According to r2SCAN meta-GGA, an O atom (bonded to 1 Ga and 3 Zn; 2.66 Å from the defect) at an O vacancy (charge 0; the missing O was bonded to 2 In and 2 Zn; nearest metals In at 1.4 Å, Zn at 1.8 Å, In at 2.4 Å, Zn at 2.8 Å and In at 3.8 Å) in amorphous-phase InGaZnO4 (remark: not checked against measurements; a learned potential made the glass; with the core hole its sign may differ) has an O 1s BE shift (initial state only) vs. mean O BE of the defect-free film of 0.27 eV and an initial-state oxygen 1s core-electron binding energy minus that of the same atom without the defect of 0.44 eV.